{"compound": "ordered Ga0.2Al0.8P", "space_group": "R3m", "method": "r2SCAN+rVV10", "lattice thermal conductivity along the a axis at 300 K from the Boltzmann transport equation with r2SCAN [W/m·K]": 64.41, "b-axis lattice thermal conductivity at 300 K from the Boltzmann transport equation with r2SCAN [W/m·K]": 64.41, "lattice thermal conductivity along the c axis at 300 K (BTE, r2SCAN) [W/m·K]": 31.11, "Λ50 at 300 K (phonon BTE, r2SCAN) [nm]": 223.8, "isotopically pure average lattice thermal conductivity at 300 K (r2SCAN, BTE) [W/m·K]": 54.03, "four-phonon scattering fraction for heat-carrying modes at 300 K from the Boltzmann transport equation with r2SCAN [%]": 7.1}
{"compound": "In2TeO6", "space_group": "P321", "method": "DFT-r2SCAN", "lattice thermal conductivity along the a axis at 300 K from the Boltzmann transport equation with r2SCAN [W/m·K]": 8.20, "b-axis lattice thermal conductivity at 300 K from the Boltzmann transport equation with r2SCAN [W/m·K]": 8.20, "lattice thermal conductivity along the c axis at 300 K (BTE, r2SCAN) [W/m·K]": 8.56, "Λ50 at 300 K (phonon BTE, r2SCAN) [nm]": 96.4, "isotopically pure average lattice thermal conductivity at 300 K (r2SCAN, BTE) [W/m·K]": 8.38, "four-phonon scattering fraction for heat-carrying modes at 300 K from the Boltzmann transport equation with r2SCAN [%]": 2.7}